{"compound": "PdAgCu2", "space_group": "P4/mmm", "system": "+1.5% biaxial strain parallel to (001), zero out-of-plane strain", "method": "DFT (PBEsol)", "near-Fermi-level density of states (DOS, window half-width ≈ 0.2 eV) [states/eV per atom]": 0.289, "average band velocity magnitude at EF [10⁵ m/s]": 8.193, "E_strained − E_unstrained [meV/atom]": 5.723, "mean biaxial stress (tension positive) [GPa]": 4.647}